DFT results

Crystal  Space group  System  Theory  Remark  Result
Rb2CdF4  I4/mmm  -  LDA+SOC  -  hole mass (harmonic mean over directions) 0.980 m_e
Mo2VReTe8  Imm2  -  rev-vdW-DF2  -  hole mass (harmonic mean over directions) 2.015 m_e
tetragonal Tl₂NiBr₄  #123  -  DFT-r2SCAN  doubtful  hole mass (harmonic mean over directions) 6.653 m_e
ScIn3S6  P21/m  -  DFT (LDA)  -  hole mass (harmonic mean over directions) 1.131 m_e
monoclinic GeTeSe  #14  -  rev-vdW-DF2  doubtful: the gap is so narrow that the bands may be inverted  hole mass (harmonic mean over directions) 0.344 m_e
tetragonal Mg₄HgSeTe₄  #82  -  DFT (LDA)  -  hole mass (harmonic mean over directions) 0.382 m_e
Sr3V2O8  C2  -  BLYP  doubtful  hole mass (harmonic mean over directions) 2.774 m_e
rhombohedral K₃Ag₃Sb₂  #166  -  DFT-PBEsol  -  hole mass (harmonic mean over directions) 0.520 m_e; shear modulus (Hill average) 11.11 GPa; Young's modulus (Hill average) 28.57 GPa; elastic constant C11 40.05 GPa; elastic constant C12 12.95 GPa; elastic constant C13 13.28 GPa
rhombohedral MgS₂C₂O₆F₆  #148  freestanding sheet, 2-layer slab  r2SCAN+D3(BJ)  doubtful  hole mass (harmonic mean over directions) 6.007 m_e
trigonal Al₄PAsSb₂  #156  -  DFT (LDA)  doubtful: the gap is so narrow that the bands may be inverted  hole mass (harmonic mean over directions) 0.254 m_e
orthorhombic RbLiH₂Br₄  #23  -  DFT-PBEsol  -  hole mass (harmonic mean over directions) 1.329 m_e; shear modulus (Hill average) 5.50 GPa; Young's modulus (Hill average) 14.27 GPa; highest zone-centre vibration of the computed cell 1052 cm⁻¹; Poisson's ratio (Hill average) 0.297; longitudinal speed of sound in a polycrystal 2.427 km/s
orthorhombic Cu₂CdSiS₂Se₂  #42  -  r2SCAN+SOC  -  hole mass (harmonic mean over directions) 0.475 m_e
trigonal TlHgInBr₆  #149  -  DFT-PBEsol  -  hole mass (harmonic mean over directions) 0.754 m_e; shear modulus (Hill average) 5.05 GPa; Young's modulus (Hill average) 13.85 GPa; elastic constant C11 34.10 GPa; elastic constant C12 21.27 GPa; elastic constant C13 13.38 GPa
tetragonal BeIn₂SiN₄  #121  -  DFT-HSE06  -  hole mass (harmonic mean over directions) 0.481 m_e
monoclinic Mg₂Cd₄SeS₄Te  #8  -  DFT-PBEsol  -  hole mass (harmonic mean over directions) 0.440 m_e; energy of mixing from Mg2Cd4Se5Te and Mg2Cd4S5Te in the Cm structure 1.003 meV/atom
tetragonal LaAgOSe  #129  -  DFT-PBEsol  -  hole mass (harmonic mean over directions) 0.429 m_e; shear modulus (Hill average) 38.39 GPa; Young's modulus (Hill average) 98.87 GPa; elastic constant C11 152.7 GPa; elastic constant C12 57.47 GPa